Simulation summary

(0001)-oriented wurtzite-type Al0.67Sc0.33N between Ru(0001) electrodes at zero bias (8 cation planes thick, ordered alloy with zigzag chains of the rarer cation, hcp Ru strained to fit the film, abrupt single-domain model, at the interface that the polarization points away from) was studied in r²SCAN+rVV10 (remark: not checked against measurements), where its 2D density of N(film)···Ru(electrode) close contacts equals 16.9 per nm², its length of the shortest contact between nitrogen in the film and ruthenium in the electrode equals 2.06 Å, its average contact length d_avg from nitrogen in the film to ruthenium in the electrode equals 2.30 Å, its 2D density of Al(film)···Ru(electrode) close contacts equals 13.3 per nm², its length of the shortest contact between aluminum in the film and ruthenium in the electrode equals 2.69 Å and its average contact length d_avg from aluminum in the film to ruthenium in the electrode equals 2.92 Å.